| Formula | Symmetry | System | Functional | Remark | Result |
|---|---|---|---|---|---|
| YPdAl | Pnma | neutral Al interstitial, 24-atom simulation cell | GGA-PBEsol | - | density of states within about 0.4 eV of the Fermi level 0.549 states/eV per atom |
| Mg<sub>2</sub>ZnIn<sub>8</sub> | P4/mmm | neutral O interstitial, 33-atom simulation cell | r²SCAN | - | density of states within about 0.4 eV of the Fermi level 0.379 states/eV per atom |
| Sr<sub>2</sub>CuO<sub>3</sub> | Immm | Be at the Cu position, 1 of 5 replaced | r2SCAN+SOC | doubtful: the average over energy may be far from the value at the Fermi level itself, and can even change the other way | density of states within about 0.4 eV of the Fermi level 0.127 states/eV per atom |
| Co<sub>3</sub>Cu<sub>2</sub>Al<sub>2</sub> | R3m | - | TASK | - | density of states within about 0.4 eV of the Fermi level 0.635 states/eV per atom; spin polarisation near the Fermi level -57.04 %; largest spin moment on one atom 1.967 μB |
| WPd2 | I4/mmm | neutral Pd-on-W antisite, 27-atom cell | GGA-PBEsol | - | density of states within about 0.4 eV of the Fermi level 0.740 states/eV per atom |
| Fe<sub>6</sub>AlGe | P-6m2 | - | r²SCAN | - | density of states within about 0.4 eV of the Fermi level 0.577 states/eV per atom; spin polarisation near the Fermi level -37.18 %; largest spin moment on one atom 2.661 μB |
| Ba<sub>2</sub>AgAuSb<sub>2</sub> | P-6m2 | - | GGA-PBEsol | - | density of states within about 0.4 eV of the Fermi level 0.168 states/eV per atom |
| Zr<sub>2</sub>CoGe<sub>2</sub> | C2/m | - | GGA-PBEsol | - | density of states within about 0.4 eV of the Fermi level 0.676 states/eV per atom; shear modulus (Hill average) 72.26 GPa; Young's modulus (Hill average) 188.1 GPa; Poisson's ratio (Hill average) 0.302 |
| V2W5Mo5 | C2/m | neutral V vacancy, 36-atom cell | HSE | - | density of states within about 0.4 eV of the Fermi level 0.415 states/eV per atom |
| SrIn<sub>5</sub> | F-43m | neutral In interstitial, 24-atom simulation cell | HSE12s | - | density of states within about 0.4 eV of the Fermi level 0.424 states/eV per atom |
| Ba<sub>2</sub>Fe<sub>2</sub>OS<sub>2</sub>F<sub>2</sub> | I4/mmm | neutral S vacancy, 36-atom simulation cell | GGA-PBEsol | - | density of states within about 0.4 eV of the Fermi level 0.378 states/eV per atom; spin polarisation near the Fermi level -43.94 %; net spin moment of the cell 29.64 μB; largest spin moment on one atom 3.205 μB |
| La4As2SbBi | P2/m | - | GGA-PBEsol | - | density of states within about 0.4 eV of the Fermi level 0.229 states/eV per atom |
| SrLaAg<sub>2</sub>Ge<sub>2</sub> | P-3m1 | neutral Ag vacancy, 24-atom simulation cell | r2SCAN+SOC | - | density of states within about 0.4 eV of the Fermi level 0.611 states/eV per atom |
| ZrTaAu<sub>8</sub> | Cmmm | - | GGA-PBEsol | doubtful: it relaxed to a cell whose proportions differ from the given one's by over 8% | density of states within about 0.4 eV of the Fermi level 0.513 states/eV per atom; highest zone-centre vibration of the computed cell 218.6 cm⁻¹; energy of mixing from TaAu4 and ZrAu4 in the I4/mmm structure 62.39 meV/atom |
| Zr<sub>2</sub>Ti<sub>3</sub>NbN<sub>6</sub> | P3m1 | - | HSE | - | density of states within about 0.4 eV of the Fermi level 0.323 states/eV per atom |
| In<sub>6</sub>GaSb<sub>7</sub> | C2/m | - | GGA-PBEsol | - | density of states within about 0.4 eV of the Fermi level 0.577 states/eV per atom |
| ordered Mg<sub>2.5</sub>Zn<sub>0.5</sub>Ga<sub>2</sub> | P4/mmm | - | optPBE-vdW | - | density of states within about 0.4 eV of the Fermi level 0.365 states/eV per atom |
| ordered Hf<sub>0.5</sub>Zr<sub>1.5</sub>N | Cmmm | neutral N vacancy (site 1 of 3), 24-atom simulation cell | GGA-PBEsol | - | density of states within about 0.4 eV of the Fermi level 0.620 states/eV per atom |
| Mo<sub>2</sub>GaB | P6<sub>3</sub>/mmc | neutral B on the Ga site, 32-atom simulation cell | mBEEF | - | density of states within about 0.4 eV of the Fermi level 0.453 states/eV per atom |
| Y<sub>8</sub>Ge<sub>5</sub>S | I-4 | - | GGA-PBEsol | - | density of states within about 0.4 eV of the Fermi level 0.649 states/eV per atom |
| BaCoGa6 | P4/mmm | Zn substituting for Ga (next to 5 Ga), 4.17% Zn | GGA-PBEsol | - | density of states within about 0.4 eV of the Fermi level 0.519 states/eV per atom |
| ZrNb<sub>5</sub>N<sub>6</sub> | P-6m2 | neutral Zr vacancy, 48-atom simulation cell | r²SCAN | - | density of states within about 0.4 eV of the Fermi level 0.236 states/eV per atom |
| Sc4Ga2CN | P-3m1 | neutral H interstitial, 32-atom cell | LDA | - | density of states within about 0.4 eV of the Fermi level 0.509 states/eV per atom |
| Mn<sub>2</sub>PdN | C2/m | C at the N position, 1 of 8 replaced | GGA-PBEsol | - | density of states within about 0.4 eV of the Fermi level 0.709 states/eV per atom; spin polarisation near the Fermi level -1.18 %; net spin moment of the cell 0.275 μB; largest spin moment on one atom 2.561 μB |